Pt4 Yb3 (R3̄, no. 148), palladium atom occupying a platinum lattice site (Pd_Pt) (site 1 of 3), 1 out of 16 by DFT (r2SCAN) → cell length a 13.05 angstrom, cell parameter along the c axis 5.653 angstrom, mean dopant-site bond length (CN = 8) 2.846 angstrom, relative change in volume per atom -0.160 %